First-principles data

With r²SCAN+U, scaled to measurement, we obtain for BaCa(CO3)2 (#150) an energy of Mn²⁺'s emission from r2SCAN+U of 2.03 eV. Calculations on a (100) slab of FeCo4 (#87) with r2SCAN meta-GGA yield a surface energy of 2.8 J/m2. Calculations on anilite (Cu7S4) with r2SCAN meta-GGA yield a formation energy of -0.2 eV/atom. With r2SCAN meta-GGA, we obtain for Mg8CrPd40Sb7 (I4/mmm) (no spin) a volume of 17 Å³/atom. Calculations on Cd2Ir2O7 (Fd-3m) with r²SCAN+rVV10 yield a shear modulus of 87 GPa and a Young's modulus of 227 GPa. Calculations on a neutral cadmium vacancy defect (Vac_Cd) in Mg2Cd2Te3Se (#5) (Cd-rich) with r²SCAN+rVV10 yield a formation energy of 3.2 eV. Calculations on Ti4As2O11 (#15) with HSE06 hybrid DFT yield a complexity factor of the electrons in HSE06 of 2.7, an electron mass in HSE06, in the lightest direction of 0.59 mₑ, an electron mass in HSE06, in the heaviest direction of 20.03 mₑ, a least vertical distance from the electrons' band to the next, near its edge, in HSE06 of 0.00 eV, an assured complexity factor of the electrons in HSE06 of 2.4 and an assured density-of-states mass of the electrons in HSE06 of 2.42 mₑ. With optB86b-vdW, we obtain for RbAgBi2O4 (#12) a density of 6.88 g/cm³ and an energy above competing phases of 30 meV/atom. With r2SCAN meta-GGA, we obtain for a neutral O vacancy in LiGd2RuO6 (P21/c) (O-rich) a formation energy of 4.2 eV. Calculations on the (122) surface of TiV2Mo3B4 (Amm2) with r2SCAN meta-GGA yield a surface energy of 3.2 J/m2. With r²SCAN+rVV10, we obtain for Zr5P2Te4 (R-3m) a formation energy of -1.3 eV/atom. With r2SCAN meta-GGA, we obtain for Y2InN (#63) an elongation of the equilibrium shape of 1.01, a flatness of the equilibrium shape of 1.04, a share of the equilibrium shape on its main form of face of 39 %, a mean surface energy of the equilibrium shape of 1.115 J/m², a formation energy of a 5 nm particle of -1.035 eV per atom and a sphericity of the equilibrium shape of 0.92.